DFT results

## amorphous InGaZnO4 of low density (5.24 g/cm³), O atom (bonded to 2 In and 2 Zn at 1.98 to 2.24 Å), defect-free, quenched sample 7
HSE06 on r2SCAN geometries results
remark: such values missed their lab check; a learned potential made the glass
¹⁷O quadrupole coupling constant (C_Q): 1.95 MHz